According to r²SCAN, Fe3Ni2Pd2 (Cmmm) has a bare Drude plasma energy of 5.86 eV, a minimum principal-axis bare plasma energy ħω_p,min of 4.97 eV, a localised surface plasmon Q factor (−ε_1/ε_2) for 633 nm light of 0.29, a solar absorptivity of the opaque material of 34 %, a luminous transmittance of a 10 nm thick film of 18 % and a hyperbolic spectral bandwidth Δ(ħω) of 0.00 eV.
According to r²SCAN, Co4AlSe8 (F-43m) has a bare Drude plasma energy of 1.29 eV, a lowest plasmon energy of 20.42 eV, a solar absorptivity of the opaque material of 59 %, a luminous transmittance of a 10 nm thick film of 36 % and a ⟨ε_2^inter⟩ (800–2500 nm) of 13.
According to r²SCAN, YPt2Zn2 (P21/m) has a bare Drude plasma energy of 4.40 eV, a minimum principal-axis bare plasma energy ħω_p,min of 3.21 eV, a lowest plasmon energy of 12.15 eV, a localised surface plasmon Q factor (−ε_1/ε_2) for 633 nm light of 0.32, a solar absorptivity of the opaque material of 39 % and a luminous transmittance of a 10 nm thick film of 35 %.
According to r²SCAN, La2Ag2In3 (Cmcm) has a bare Drude plasma energy of 2.65 eV, a minimum principal-axis bare plasma energy ħω_p,min of 2.29 eV, a lowest plasmon energy of 11.40 eV, a localised surface plasmon Q factor (−ε_1/ε_2) for 633 nm light of 0.11, a solar absorptivity of the opaque material of 45 % and a luminous transmittance of a 10 nm thick film of 27 %.
At the r²SCAN+rVV10 level, Pd3InSb8 (R-3) shows a bare Drude plasma energy of 3.85 eV, a lowest plasmon energy of 15.47 eV, a solar absorptivity of the opaque material of 38 %, a luminous transmittance of a 10 nm thick film of 14 %, a hyperbolic spectral bandwidth Δ(ħω) of 0.00 eV and a ⟨ε_2^inter⟩ (800–2500 nm) of 36.
According to r²SCAN, Ca4GaSn3 (Pmm2) has a bare Drude plasma energy of 2.38 eV, a minimum principal-axis bare plasma energy ħω_p,min of 0.95 eV, a lowest plasmon energy of 12.17 eV, a solar absorptivity of the opaque material of 56 %, a luminous transmittance of a 10 nm thick film of 25 % and a hyperbolic spectral bandwidth Δ(ħω) of 0.60 eV.
At the r²SCAN level, LaRu2Sb2 (I4/mmm) shows a bare Drude plasma energy of 3.55 eV, a minimum principal-axis bare plasma energy ħω_p,min of 2.71 eV, a lowest plasmon energy of 13.99 eV, a solar absorptivity of the opaque material of 51 %, a luminous transmittance of a 10 nm thick film of 29 % and a hyperbolic spectral bandwidth Δ(ħω) of 0.00 eV.
According to r²SCAN, YbGaGe (P6_3/mmc) has a bare Drude plasma energy of 2.49 eV, a minimum principal-axis bare plasma energy ħω_p,min of 2.22 eV, a lowest plasmon energy of 14.01 eV, a solar absorptivity of the opaque material of 49 %, a luminous transmittance of a 10 nm thick film of 24 % and a hyperbolic spectral bandwidth Δ(ħω) of 0.00 eV.
According to r²SCAN, NiPtZn2 (I4/mmm) has a bare Drude plasma energy of 6.79 eV, a minimum principal-axis bare plasma energy ħω_p,min of 5.88 eV, a lowest plasmon energy of 13.46 eV, a localised surface plasmon Q factor (−ε_1/ε_2) for 633 nm light of 0.36, a solar absorptivity of the opaque material of 35 % and a luminous transmittance of a 10 nm thick film of 28 %.
According to r²SCAN, CaNi4Ag (F-43m) has a bare Drude plasma energy of 3.49 eV, a lowest plasmon energy of 8.55 eV, a localised surface plasmon Q factor (−ε_1/ε_2) for 633 nm light of 0.25, a solar absorptivity of the opaque material of 37 %, a luminous transmittance of a 10 nm thick film of 23 % and a ⟨ε_2^inter⟩ (800–2500 nm) of 46.
According to r²SCAN, Y3GaSi (Cmmm) has a bare Drude plasma energy of 1.70 eV, a minimum principal-axis bare plasma energy ħω_p,min of 1.48 eV, a lowest plasmon energy of 13.77 eV, a localised surface plasmon Q factor (−ε_1/ε_2) for 633 nm light of 0.28, a solar absorptivity of the opaque material of 47 % and a luminous transmittance of a 10 nm thick film of 35 %.
According to r²SCAN, La2Cu2Ga (Cmmm) has a bare Drude plasma energy of 3.78 eV, a minimum principal-axis bare plasma energy ħω_p,min of 3.30 eV, a lowest plasmon energy of 11.15 eV, a localised surface plasmon Q factor (−ε_1/ε_2) for 633 nm light of 0.22, a solar absorptivity of the opaque material of 37 % and a luminous transmittance of a 10 nm thick film of 25 %.